r2SCAN+rVV10 gives CeSb2 (space group Cmce) a net spin moment of 0.29 μB per atom.

r2SCAN+U gives CoMg30BaO32 (space group P4/mmm) a net spin moment of 0.05 μB per atom.